compound & symmetry & method & remark & result \\
\hline
RbKAgCl3 & P21/m & r²SCAN+rVV10 & - & V$_{zz}$(Rb) 2.94 ×10²¹ V/m²; (V$_{xx}$ − V$_{yy}$)/V$_{zz}$ at the Rb site 0.37; Rb NQCC (absolute value) 9.49 MHz; max. NQR freq. (Rb) 4.85 MHz; V$_{zz}$(K) 0.43 ×10²¹ V/m²; (V$_{xx}$ − V$_{yy}$)/V$_{zz}$ at the K site 0.98 \\
SrRhAl4Si2 & P4/mmm & DFT-r2SCAN & - & avg. Bader vol. (Sr) 17.8 Å3; avg. Bader vol. (Rh) 37.1 Å3; avg. Bader vol. (Al) 8.4 Å3; avg. Bader vol. (Si) 29.2 Å3 \\
CuInF6 & R-3 & r²SCAN shifted to the HSE06 gap & - & static refractive index n(0) 1.65; ε$_∞$ 2.73; RI at 589 nm 1.70; optical anisotropy Δn in the long-wavelength limit 0.021; 589 nm birefringence 0.027; constringence 19 \\
Fe$_2$Rh$_6$Pd & C2/m & DFT-r2SCAN & - & V$_{zz}$(Fe) -1.19 ×10²¹ V/m²; (V$_{xx}$ − V$_{yy}$)/V$_{zz}$ at the Fe site 0.45; V$_{zz}$(Pd) -1.14 ×10²¹ V/m²; (V$_{xx}$ − V$_{yy}$)/V$_{zz}$ at the Pd site 0.20; Pd NQCC (absolute value) 18.2 MHz; max. NQR freq. (Pd) 5.42 MHz \\
Ti$_2$O$_3$ & Cc & r²SCAN+U & - & per-atom electron population of the occupied Ti(3d) states 2.1; Ti 3d-band center vs. VBM (occupied states) -3.61 eV; per-atom electron population of the occupied O(2p) states 5.0; O 2p-band center vs. VBM (occupied states) -5.24 eV \\
ScI2Br & Immm & r²SCAN+rVV10 & - & E$_f$ -1.55 eV per atom \\
HfZrNiCu & Amm2 & DFT-r2SCAN & - & bare conduction-electron plasma energy E$_p$ 3.25 eV; smallest principal value of unscreened ħω_p 2.94 eV; lowest plasmon energy 15.03 eV; Q$_{LSP}$ (−ε′/ε″) at 633 nm 0.19; fraction of incident sunlight absorbed by an opaque specimen 41 %; fraction of daylight transmitted by a 10-nm-thick film 27 % \\
CaYAg$_2$Ga$_4$ & Amm2 & DFT-r2SCAN & - & C$_{44}$ 31.6 GPa; C$_{55}$ 52.7 GPa; C$_{66}$ 60.3 GPa \\
CeZrF$_7$ & P2$_1$ & r²SCAN+U & - & energy separation to the next valence band of the same spin 0.00 eV \\
RbGdNiO$_3$ & Cmcm & r²SCAN+U shifted to the HSE06 gap & - & refractive index n along [100] at λ = 589 nm 1.91; b-axis refractive index at 589 nm 1.79; RI at 589 nm (along c) 1.95 \\
Hf$_3$Zr$_3$NiSn$_2$ & P$\bar{6}$2m & DFT-r2SCAN & - & average Bader charge of Hf 0.88 e; average Bader charge of Zr 1.04 e; average Bader charge of Ni -2.28 e; average Bader charge of Sn -1.75 e \\
La$_3$Cr$_2$AmV$_2$O$_{12}$ & P2 & r²SCAN+U & - & average Bader charge of La 2.15 e; average Bader charge of Cr 1.86 e; average Bader charge of Am 2.04 e; average Bader charge of V 1.95 e; average Bader charge of O -1.34 e \\
Hf$_3$Mn$_2$Ni & P4/mmm & DFT-r2SCAN & - & C$_{11}$ 320 GPa; C$_{12}$ 101 GPa; C$_{13}$ 92.6 GPa; C$_{33}$ 302 GPa; C$_{44}$ 51.2 GPa; C$_{66}$ 61.1 GPa \\
AgGaAt$_4$ & I$\bar{4}$ & r²SCAN+rVV10 shifted to the HSE06 gap & - & calculated absorption onset energy minus bandgap 0.05 eV; threshold energy for direct absorption of 10 per micrometer 2.81 eV; α at 589 nm (direct transitions only) 0.00 per μm; limiting efficiency of a 0.5-micrometre-thick solar cell based on the direct absorption spectrum 15.7 % \\
NH$_4$La(C$_2$O$_4$)(SO$_4$)·H$_2$O & P2$_1$/c & r²SCAN+rVV10 & - & C$_{46}$ 4.4 GPa \\
PbSbO$_2$Br & Cmcm & r²SCAN shifted to the HSE06 gap & - & refractive index n along [100] at λ = 589 nm 2.45; b-axis refractive index at 589 nm 2.36; RI at 589 nm (along c) 2.50 \\
FrAm(SO$_4$)$_2$ & P$\bar{1}$ & r²SCAN shifted to the HSE06 gap & - & threshold energy for direct absorption of 1 per micrometer 3.49 eV; calculated absorption onset energy minus bandgap 0.08 eV; threshold energy for direct absorption of 10 per micrometer 5.86 eV; α at 589 nm (direct transitions only) 0.00 per μm; limiting efficiency of a 0.5-micrometre-thick solar cell based on the direct absorption spectrum 0.8 % \\
ScMgCo & Cmcm & DFT-r2SCAN & - & elastic shear modulus 35.9 GPa; Young's modulus 90.0 GPa; Poisson's ratio σ 0.25; D$_{calc}$ 3.76 g/cc; inverse volume compressibility 59.8 GPa; universal anisotropy 1.2 \\
C$_6$H$_{14}$N$_2$O$_{10}$ & P$\bar{1}$ & r²SCAN+rVV10 & - & energy separation between the two highest valence bands 0.15 eV \\
Ba$_8$Ag & I4/mmm & DFT-r2SCAN & - & E$_f$ 0.01 eV per atom \\
TbScGe$_2$O$_7$ & C2 & DFT-HSE06 & 4f levels left out & calculated E$_g$ (direct) 5.87 eV \\
C$_8$H$_{24}$N$_2$O$_4$S & P4$_2$/nmc & r²SCAN+rVV10 & - & electron effective mass m* 0.99 mₑ \\
MgScInBr$_6$ & P312 & r²SCAN+rVV10 & - & E$_f$ -1.57 eV per atom \\
La5Rh2Sn & I4/mcm & DFT-r2SCAN & - & average Bader charge of La 1.11 e; average Bader charge of Rh -1.81 e; average Bader charge of Sn -1.94 e \\